{"formula": "adsorbed H2O2 on the hydroxylated (-111) surface of monoclinic ZrO2, with 4.5 bridging OH groups per nm²", "case": "coverage 0.75 per nm², intact", "xc": "r2SCAN+rVV10", "remark": "at best metastable, as a reacted form is lower in r2SCAN+rVV10; a bond of the surface opens", "shortest bond from adsorbate O to surface Zr [Å]": 2.28, "shortest hydrogen bond (O-H···O, from the adsorbate's H to the acceptor) [Å]": 1.44, "largest change in O-H bond length on adsorption [Å]": 0.089, "largest change in O-O bond length on adsorption [Å]": 0.001}